GdInN2 (R-3m, no. 166), under biaxial strain of +2% in the (0001) plane; GGA-PBE; highest spin moment of any atom 6.753 μ_B; E_strain 10.78 meV per atom; mean in-plane stress (negative in compression) 6.078 GPa
BiCr6SbO12 (F-43m); r2SCAN meta-GGA; highest spin moment of any atom 3.220 μ_B
rhombohedral bismuth iron oxide (R3c, no. 161), uniaxial strain ∥ [1-100]: -2%; GGA-PBEsol; highest spin moment of any atom 3.600 μ_B; E_strain 1.763 meV per atom; axial stress under uniaxial loading (tensile positive) -2.300 GPa [lab value: unstrained BiFeO3 (R3c): ordered moment = 3.75 μB (for Fe)]
MnCl2 (manganous chloride) (C2/m, no. 12); PBE+D2; highest spin moment of any atom 4.336 μ_B
Ba2ReCrO6 (I4/mmm); r2SCAN meta-GGA; highest spin moment of any atom 2.690 μ_B
Ni3O5Zn2 (R-3m, no. 166), FM ordering; PBE+U; highest spin moment of any atom 1.750 μ_B
CsF6FeNi (Imma, no. 74); r2SCAN meta-GGA; highest spin moment of any atom 4.260 μ_B
CuO (copper monoxide) (P63mc, no. 186); HSE06 hybrid DFT (remark: doubtful); highest spin moment of any atom 0.775 μ_B [lab value: CuO (C2/c): ordered moment = 0.65 μB (for Cu)]
CdMnO6Ti2 (Pmc21, no. 26); PBE+U; highest spin moment of any atom 4.620 μ_B
CoKNa4O4 (Pmn21, no. 31); PBE+U; highest spin moment of any atom 2.960 μ_B
Cr2Mg2Nb2O9 (C2, no. 5); r2SCAN meta-GGA; highest spin moment of any atom 3.590 μ_B
Al8Mn4V (I4/mmm, no. 139); GGA-PBE; highest spin moment of any atom 1.560 μ_B